First-principles data

crystal & space group & theory & net spin moment [μB per atom] \\
\hline
SnTiH$_6$ & Fm$\bar{3}$m & rSCAN & 0.2 \\
Li3NpS4 & C2/c & PBEsol & 0.2 \\